As1 F6 Rb1 in R-3, #148 was studied in r2SCAN+D4, where its calculated band gap equals 6.7 eV.

AlF3 (aluminum fluoride) in Pm-3m, #221 (uniaxial strain ∥ [001]: +3%, transverse dimensions constant) was studied in HSE06@PBE, where its calculated band gap equals 9.7 eV. Experimentally, unstrained AlF3 (R-3c) has a band gap of 11.0 eV (approximate value).

Ge1 N8 Si2 Sn3 in Pm, #6 was studied in PBE+D3(BJ), where its calculated band gap equals 1.1 eV.

kalsilite (KAlSiO4) in P63 (+2% biaxial strain in the (0001) plane, other dimensions held) was studied in HSE06@PBE, where its calculated band gap equals 6.1 eV.

Ga1 In3 S1 Se3 in P3m1, #156 (biaxially strained by -0.8% in the (0001) plane) was studied in PBE+D3(BJ), where its calculated band gap equals 0.6 eV.

Within rSCAN, HgBaBi in P-6m2 is found to have a calculated band gap of 0.0 eV.

InGa2AlSb4 in Pmm2 (-2.25% biaxial strain in the (100) plane) was studied in HSE06@PBE, where its calculated band gap equals 0.7 eV.

C3 Si1 Ta2 Zr2 in R3m, #160 was studied in PBE, where its calculated band gap equals 0.0 eV.

YSc2N3 (yttrium scandium nitride) in P-3m1, #164 (under 6 GPa) was studied in PBEsol, where its calculated band gap equals 0.0 eV.

Within GW (G₀W₀@PBE), BeCl2 (beryllium chloride) in P-3m1, #164 is found to have a calculated band gap of 8.1 eV.

AlB5N5P in P3m1 was studied in rev-vdW-DF2, where its calculated band gap equals 0.0 eV.

Within GW (G₀W₀@PBE), Mg4TiN4 (magnesium titanium nitride) in P-43m, #215 is found to have a calculated band gap of 3.2 eV.